Calculated properties

Ti2CuZn [P4/mmm, No. 123]; DFT (r2SCAN); imaginary part of the interband dielectric function at 3 eV 10; imaginary part of the interband dielectric function at 5 eV 9.2